We ran r²SCAN+rVV10 on the reaction N-H* + SiH3(NiPr2) → N-SiH3* + HNiPr2 (first ligand exchange) on β-Si3N4(0001) surface with 6.0 NH2/nm² and 6.0 NH/nm² (1.50 nm² cell) and found that its length of the newly formed Si-N bond in the product is 1.71 Å. When an O atom (bonded to 2 In, 1 Ga and 1 Zn; 3.76 Å from the defect) at interstitial H (charge -1; as H on metal; nearest metals Zn at 1.8 Å, In at 1.9 Å, Zn at 2.9 Å, Ga at 3.0 Å and Zn at 3.2 Å) in amorphous In-Ga-Zn oxide (In:Ga:Zn = 1:1:2) is calculated with r2SCAN (remark: such values missed their lab check; a learned potential made the glass; usually not the lowest form at this charge), the nuclear quadrupole coupling constant C_Q of ¹⁷O is 2.95 MHz and the quadrupolar asymmetry parameter ηQ is 0.83. We ran r²SCAN with half a core hole on an O atom (neighbours Ga at 1.88 Å (which has 4 O), In at 1.99 Å (4 O), Zn at 2.01 Å (4 O)) in low-density amorphous structure of InGaZnO4 at 5.24 grams per cubic centimetre (defect-free, quenched sample 3, 1 eV broadening, energy scale calibrated to ZnO's measured peak) (remark: such values missed their lab check; a learned potential made the glass) and found that its O K-edge absorption onset at a cross section of 0.25 Mb is 530.83 eV, its O K-edge XAS intensity-weighted average energy (IWAE, 528–548 eV) is 538.91 eV, its photon energy of the 1st of 2 absorption maxima at the oxygen K edge is 535.7 eV and its photon energy of O K-edge absorption peak 2 of 2 is 542.9 eV. When CoCp(CO)2 adsorbed on Ru(0001), with a quarter layer of O in hcp hollows (2×2) (coverage 0.99 per nm², intact) is calculated with vdW-DF2 (remark: not checked against measurements), the adsorption energy, negative when adsorption is favourable is -1.15 eV. When the second transition state in the aqueous cleavage of the Ge-O bond of Ge(GeH3)3-OH (a cluster model of germanium) by HF2⁻ (3 further explicit waters, etchant at 1 mol/L, associative path; at this point: H transfer) is calculated with B3LYP-D4/C-PCM, the Ge–O distance to the leaving group is 2.220 Å and the imag. freq. (abs. value) is 49 cm-1. We ran HSE06 ΔSCF on r²SCAN+rVV10 geometries on an O atom (in ClMoO2; bonded to Mo) of reacted MoO2Cl2 (split into ClMoO2 (on Hf and O) and Cl (on Hf)) on bare (001) surface of monoclinic HfO2 (coverage 0.95 per nm²) (remark: its lab check passed, but had no case like this; the surface is metastable, as it has a lower form; other products may be lower) and found that its O 1s BE (vs. E_vac of the adsorbate-free surface, one-point calibration to experiment) is 536.47 eV and its oxygen 1s core-electron binding energy shift (ΔCEBE) from the same level in the substrate is 0.43 eV. When the gas-phase ion-pair formation e⁻ + ZnH(iPr) → ZnH⁻ + iPr⁺ + e⁻ is calculated with ωB97M-V//ωB97X-D3(BJ) (remark: not checked against measurements; unsure, as CCSD(T) disagrees), the minimum energy thermochemically required for the reaction at 0 K is 9.06 eV. We ran HSE06 on r²SCAN+rVV10 geometries on a 2D Ga2Se3 monolayer of the α-In2Se3 structure type (at +1% biaxial strain, relaxed from a polar start, fourfold metal below and sixfold above) (remark: not checked against measurements) and found that its calculated Eg is 1.8 eV. When the reaction AsH3(g) + CH3* → AsH2* + CH4(g) (exchange with a surface group; the molecule's H atom bonds to the surface group's C atom, and the rest of the molecule stays on the surface) at a surface Ga atom on otherwise clean GaAs(001)-c(4×4)α (a neighbouring As bears H, the dimer is the middle one of its block, 1.28 nm² cell) is calculated with rev-vdW-DF2//r²SCAN+rVV10 (remark: not checked against measurements), the adsorption energy before reaction (negative if bound) is -0.43 eV, the reaction energy from separated reactants to separated products is -0.12 eV, the reaction energy ΔE, separated reactants → adsorbed products (before desorption) is -0.26 eV and the E_des (product) is 0.14 eV. When the aqueous cleavage of the Si-O bond of SiF3-OSi(OH)3 (a cluster model of SiO2) by water (helped by H3PO4) (3 further explicit waters, etchant at 1 mol/L, associative path) is calculated with LC-ωPBE-D3(BJ)/SMD//B3LYP-D4 (remark: this method missed its lab check), the G_rel of the reactant complex (RC) at 25 °C, with the infinitely separated reactants set to zero is 13.2 kJ/mol, the free-energy difference at 25 °C (first intermediate, an adduct, minus separated reactants) is 9.9 kJ/mol, the ΔG of TS2 vs. separated reactants (Si–O formation, 25 °C) is 36.8 kJ/mol, the ΔG(separated reactants → adduct Int2) at 25 °C is 17.2 kJ/mol, the G(INT3, adduct) − G(separated reactants) at 25 °C is 28.6 kJ/mol and the fourth transition-state free energy with respect to infinitely separated reactants (silicon–oxygen bond cleavage, 25 °C) is 40.7 kJ/mol. We ran PBE0-D3(BJ)/SMD//B3LYP-D4 with no outer waters on the aqueous conversion of [Cd(C2O4)(H2O)4] (octahedral, singlet, ligand bound by 2 carboxyl O) to [Cd(C2O4)(H2O)3] (trigonal bipyramidal, singlet, ligand bound by 2 carboxyl O) (balanced by liquid water; ligand, in any protonation state: oxalate) (remark: not checked against measurements) and found that its standard Gibbs energy change (ΔG°, 25 °C) is 2.6 kJ/mol. We ran ωB97M-V//ωB97X-D3(BJ) on gaseous WOBr (name: bromooxotungsten) (remark: not checked against measurements) and found that its vertical IP is 8.96 eV, its adiabatic ionization potential is 8.42 eV and its vertical EA is 1.89 eV. We ran ωB97M-V//ωB97X-D3(BJ) on the gas-phase dissociative electron attachment e⁻ + TiCl(OMe) → TiCl + OCH3⁻ (remark: not checked against measurements) and found that its minimum energy thermochemically required for the reaction at 0 K is 3.28 eV. We ran r²SCAN+rVV10 on a free-standing (001) film of 6 cation layers cut from polar orthorhombic (Pca21) ZrO2 (polar axis c, with 1 × (NH2⁻ added on the positive face and H⁺ added on the negative face) per 27 Å² cell) (remark: not checked against measurements; rough, as the bare film leaves this phase) and found that its adsorption energy ΔE_ads of NH3 on the bare slab, normalized per pair of surface charges added (negative if stabilizing) is -1.027 eV. When Ta(cyclo[CCHCHCHCH])(CO)4* → Ta(CO)4* + cyclo[CCHCHCHCH]* on Al-terminated Al3Ta(110) is calculated with harmonic transition-state theory on rev-vdW-DF2 (remark: this method missed its lab check on barriers), the log10(kf/s⁻¹) at 200 °C is 9.9, the log10(kf/s⁻¹) at 300 °C is 10.5, the log10(kf/s⁻¹) at 400 °C is 10.9 and the log10 of the reverse rate constant in s⁻¹ at 300 °C, per site at unit coverages is 9.8. We ran ωB97M-V//ωB97X-D3(BJ) on the gas-phase dissociative electron attachment e⁻ + GeMeI → GeMe + I⁻ (remark: not checked against measurements) and found that its minimum energy thermochemically required for the reaction at 0 K is -0.13 eV. We ran PBEsol on the vacancy left by removing one Si atom from the Si-terminated (001) surface of MnP-type RhSi (ideal cut, lowest-energy termination) (remark: the same calculation in r2SCAN missed its lab check on pure metals' adatoms; this ideal face wouldn't be stable in equilibrium) and found that its energy barrier to migration parallel to [010] is 1.09 eV. When a Zn atom (with a share of the trapped electrons; neighbours O at 1.93, 2.05 and 2.06 Å; nearest metal Zn at 2.50 Å; 3.02 Å from the defect) at interstitial H (charge -1; as a hydroxyl; nearest metals Ga at 2.3 Å, Zn at 2.4 Å, Zn at 2.5 Å, Zn at 2.6 Å and Zn at 2.6 Å) in a-InGaZnO (In:Ga:Zn = 1:3:6) is calculated with LAK on r²SCAN geometries (remark: such values missed their lab check; a learned potential made the glass; metals trap two of the electrons, and in HSE06 such forms are almost never as stable as charge +1; includes a lasting rearrangement of the glass), the electric quadrupole interaction constant C_Q(⁶⁷Zn) is 14.1 MHz and the quadrupolar asymmetry parameter ηQ is 0.36. When gaseous BMe(NH2)⁻ (singlet, anion of: amido(methyl)boron) is calculated with ωB97X-D3(BJ) (remark: more diffuse functions might bind the anion more), the B Hirshfeld charge is -0.47 e, the Hirshfeld charge on the CH₃ ligand is -0.32 e and the amido ligand charge (Hirshfeld) is -0.22 e. When a Zn atom (bonded to 3 O; to 4 O without the defect; 1.56 Å from the defect) at an O vacancy (charge 0; the missing O was bonded to 2 Ga and 2 Zn; nearest metals Zn at 1.6 Å, Ga at 1.6 Å, Zn at 2.2 Å, Ga at 2.3 Å and Ga at 3.2 Å) in amorphous Ga-Zn-O with Ga:Zn = 5:1 is calculated with r2SCAN (remark: not checked against measurements; a learned potential made the glass; with the core hole its sign may differ), the initial-state Zn 1s binding energy relative to the average for zinc in the defect-free film is 0.04 eV and the Zn 1s binding energy shift without final-state effects, relative to the same atom in the absence of the defect is 0.34 eV. We ran RPBE ΔSCF on r²SCAN+rVV10 geometries on a surface Ru atom (bonded to 6 Al and 4 Ru, and to C of the adsorbate; 0.1 Å above the adsorbate-free surface's top heavy atom; one of 2 alike) beside reacted CF2 (split into CF (on Ru) and F (on Al)) on clean RuAl(110) (coverage 1.00 per nm²) (remark: its lab check passed, but had no case like this; other products may be lower) and found that its ruthenium 3d5/2 core-electron binding energy shift (ΔCEBE) from the same level in the substrate is 0.42 eV. When the reaction SiH4(g) → SiH3* + H* (dissociative adsorption) at the two atoms of one dimer (bare Ge and bare Ge) on otherwise H-covered Si(001)-2×1 (2.36 nm² cell) is calculated with transition-state theory on HSE06-D3(BJ)//r²SCAN+rVV10 (remark: r2SCAN+rVV10 missed its lab check on barriers), the base-10 logarithm of the per-site rate (s⁻¹, per free site) of barrier crossing from the gas at 1 Torr and 400 °C is 1.8, the base-10 logarithm of the per-site rate (s⁻¹, per free site) of barrier crossing from the gas at 1 Torr and 600 °C is 2.2, the base-10 logarithm of the per-site rate (s⁻¹, per free site) of barrier crossing from the gas at 1 Torr and 800 °C is 2.5, the base-10 logarithm of the per-site rate (s⁻¹, per free site) of barrier crossing from the gas at 1 Torr and 1000 °C is 2.7, the log10 k (s⁻¹) for barrier crossing from the adsorbed state, 400 °C is 8.2 and the log10 k (s⁻¹) for barrier crossing from the adsorbed state, 600 °C is 9.1. When polar o-phase HfO2 with Zr replacing 25% of the cations plane by plane, in adjacent cation planes normal to its b axis (stress-free, Hf24Zr8O64 cell, lowest unconstrained path found for polarization reversal in 32 formula units) is calculated with HSE06 on r²SCAN+rVV10 geometries (remark: not checked against measurements), the energy barrier to polarisation reversal, ΔEb is 71.9 meV per formula unit. We ran HSE06 on the C_i defect in bixbyite indium oxide (Ia-3) (in the lowest form on its migration path) (remark: a rival form or path lies close; not checked against measurements) and found that its lowest principal value of the elastic dipole tensor for q = +4, EF = E_VBM (positive = expansive) is 19.1 eV, its second-largest principal value of the elastic dipole tensor Pij at q = +4 with the Fermi level at the valence band edge (positive sign for expansion) is 24.8 eV and its highest elastic dipole principal value for the defect with charge +4, Fermi level at the top of the valence band (expansion positive) is 26.4 eV. When charge-compensated La/Y co-doped polar orthorhombic ZrO2 (Pca2_1) with La on 3.12% and Y on 3.12% of cation sites and vacancies on 1.56% of O sites (stress-free, one quasi-random Zr30LaYO63 cell, lowest unconstrained path found for polarization reversal in 32 formula units) is calculated with HSE06 on r²SCAN+rVV10 geometries (remark: not checked against measurements), the energy barrier to polarisation reversal, ΔEb is 28.8 meV per formula unit. When interstitial C at the asymmetric 52.2° grain boundary (3 -4 0)/(2 -11 10) (Σ75) in fcc Cu (site ranked 2 of 70 from the most stable by a learned potential, 1.04 solute atoms per nm²) is calculated with r2SCAN, the min. C-Cu interatomic distance, d_min is 1.97 Å, the Q_Bader of solute C is -1.04 e and the Voronoi atomic volume at the carbon solute is 7.7 Å^3. When gaseous AlMe2(NSi2H6)⁺ (doublet, cation of: (disilylamido)dimethylaluminium) is calculated with ωB97X-D3(BJ), the ZPVE is 3.473 eV. We ran r²SCAN+rVV10 on a W self-adatom on W(110) with 25 at.% Ta in the outermost layer (remark: not checked against measurements; the added element's arrangement is assumed) and found that its lowest hopping diffusion barrier is 1.610 eV. We ran r²SCAN + T-matrix on Pb on Ge's site in diamond-cubic Ge (Fd-3m) (neutral) (remark: not checked against measurements) and found that its frequency of resonant phonon scattering is 1.6 THz. We ran r²SCAN + T-matrix and Boltzmann transport on the Si_Ga defect in alpha-gallium oxide (charge +1, no free-carrier scattering, 1e20 defects/cm³, averaged over directions) (remark: this method missed its lab check on dopants that give free carriers; the defect's scattering is probably a little low) and found that its lattice thermal conductivity at room temperature with defect scattering from force-constant changes only is 15.5 W/m-K. We ran PBE0-D3(BJ)//ωB97X-D3(BJ) on the gas-phase dissociation IrCp(C2H4)(CO) → Ir(C2H4)(CO) + Cp (remark: not checked against measurements) and found that its dissociation energy at 0 K is 4.16 eV. When LuIr3B2 (P6/mmm) is calculated with HSE06 (remark: not checked against measurements; the lattice has imaginary phonons at 295 K in one or more functionals), the ballistic conductance per unit area across the (0001) plane is 0.509 ×10¹⁵ S/m², the ballistic conductance per unit area across the (10-10) plane is 0.316 ×10¹⁵ S/m², the ballistic conductance per unit area across the (11-20) plane is 0.317 ×10¹⁵ S/m², the ballistic conductance per unit area across the (10-11) plane is 0.473 ×10¹⁵ S/m² and the orientation-averaged ballistic conductance per unit area is 0.397 ×10¹⁵ S/m².